Li2ThGeSeS3 in Pm by revTPSS (remark: doubtful: it includes the strain energy of another functional's geometry) -> mixing enthalpy with respect to P2/m Li2ThGeSe4 and P2/m Li2ThGeS4 16.24 meV/atom